Computed values

r2SCAN+rVV10 predicts that Ba6RhF [C2/m] has a plasma energy of 2.03 eV, an rms band velocity at the Fermi level of 3.31 ×10⁵ m/s, a product of electrical resistivity ρ and carrier mean free path λ of 41.6 ×10⁻¹⁶ Ω m², a minimum unscreened plasma frequency of 1.89 eV, a maximum plasma energy ħω_p of 2.28 eV and a ρ × λ (best axis) of 33.9 ×10⁻¹⁶ Ω m².